## clean Ta(110), surface Ta atom (bonded to 10 Ta, and to Ti of the adsorbate; level with the adsorbate-free surface's top heavy atom) beside the adsorbed product of the step Ti(NMe2)4 → Ti(NMe2)3* + NMe2*, surface coverage 0.81 nm⁻²
PBEsol ΔSCF on r2SCAN+rVV10 geometries results
remark: its lab check passed, but had no case like this; the product may have lower forms
core-level Ta 4f7/2 binding energy (from the Fermi level, calibrated to one measured line): 21.75 eV
core-level Ta 4f7/2 binding-energy shift (relative to the substrate's own line): 0.18 eV